DFT results

Formula  Case  Functional  Remark  ΔBE(S 2p3/2) vs. S bonded to 6 F in gas-phase SF6, after adding the work function Φ of the adsorbate-free surface [eV]
Ru(0001), with a quarter layer of O in hcp hollows (2×2)  S atom (in F3S, which has no bond to the surface; bonded to 3 F) of reacted SF6 (split into F3S (with no bond to the surface) and 3 × F (on Ru)), coverage 0.99 per nm²  RPBE ΔSCF on r2SCAN+rVV10 geometries  not checked against measurements; other products may be lower; a charge-transfer final state, so the main line may lie higher  -6.34